DFT results

amorphous 3:2:1 indium-gallium-zinc oxide, O atom (bonded to 2 In and 1 Ga; to 2 In, 1 Ga and 1 Zn without the defect; 1.80 Å from the defect) at interstitial H (charge -1; as a hydroxyl; nearest metals Zn at 2.4 Å, Ga at 2.4 Å, Ga at 2.5 Å, Ga at 2.7 Å and In at 2.9 Å); r2SCAN (remark: not checked against measurements; a learned potential made the glass; metals trap two of the electrons, and in HSE06 such forms are almost never as stable as charge +1; includes a lasting rearrangement of the glass; without the cell's charged background, about 0.2 eV higher per unit of positive charge; with the core hole its sign may differ); initial-state O 1s binding-energy shift (relative to its element's mean in the defect-free film): -0.30 eV; initial-state O 1s binding-energy shift (relative to the same atom without the defect): 0.17 eV